Ba10Bi4O3 (I4/mmm) by r²SCAN+rVV10 → average volume per atom 33.8 Å3/atom